Formula & Space group & Theory & Mean distance d$_{avg}$ of the 6 nearest atoms from the Al site [Å] \\
\hline
AlNbO$_4$ & P2$_1$/c & DFT (r2SCAN) & 1.933 \\
Li$_5$AlO$_4$ & P2/m & hybrid DFT (HSE06) & 1.987 \\
TlMgAlI$_2$Br$_4$ & C2 & DFT (r2SCAN) & 2.606 \\
ordered Sc$_{0.5}$Al$_{0.5}$N & C2/m & DFT (PBEsol) & 2.107 \\